{"compound": "orthorhombic SnSr2O4", "space_group": "Pbam", "method": "GGA-PBEsol", "static εr": 12.6}
{"compound": "rhombohedral PbB2SnO6", "space_group": "R-3", "method": "r²SCAN", "static εr": 14.4}
{"compound": "rhombohedral perovskite GaLaO3", "system": "ε_[1-100] = +3.6%, uniaxial", "method": "r2SCAN+D3(BJ)", "static εr": 31.0, "measured": "unstrained GaLaO3 (distorted perovskite, Pnma): static permittivity 25"}
{"compound": "orthorhombic TiHf2GeO8", "space_group": "C222", "method": "r²SCAN", "remark": "doubtful: two programs disagree under PBEsol", "static εr": 29.2}
{"compound": "CdZn3S2Se2", "space_group": "Amm2", "system": "on the lattice of MgZn3S2Se2", "method": "GGA-PBEsol", "remark": "doubtful", "static εr": 9.8}
{"compound": "monoclinic Ga2O3", "system": "ε_biax = -1.5% in the (010) plane", "method": "GGA-PBEsol", "static εr": 11.8, "measured": "unstrained Ga2O3 (β, monoclinic, C2/m): static permittivity 10"}
{"compound": "BaO4IBr", "space_group": "Aea2", "method": "r2SCAN+D3(BJ)-ATM", "static εr": 7.0}
{"compound": "rhombohedral TaScMg2O6", "space_group": "R3", "system": "ε_biax = +1.5% in the (0001) plane", "method": "GGA-PBEsol", "static εr": 20.5}
{"compound": "ZnY4Se7", "space_group": "Cm", "method": "GGA-PBEsol", "remark": "doubtful", "static εr": 28.8}
{"compound": "tetragonal Mg4SiGeO8", "space_group": "I-4", "method": "r2SCAN+D3(BJ)-ATM", "static εr": 9.3}
{"compound": "orthorhombic PdK2O2", "space_group": "Immm", "method": "r²SCAN", "static εr": 8.7}
{"compound": "monoclinic NbTaLu2O8", "space_group": "P2", "method": "r²SCAN", "static εr": 17.5}
{"compound": "rhombohedral Zn2CdBeS4", "space_group": "R3m", "system": "ε_biax = +1.5% in the (0001) plane", "method": "r²SCAN", "static εr": 9.2}
{"compound": "Ba2NF", "space_group": "R-3m", "system": "at 4 GPa", "method": "r²SCAN", "remark": "doubtful", "static εr": 75.5}
{"compound": "orthorhombic GaAl4N5", "space_group": "Immm", "method": "r2SCAN+D4", "static εr": 20.9}
{"compound": "PbMg4Te2Se3", "space_group": "Cm", "method": "GGA-PBEsol", "static εr": 9.4}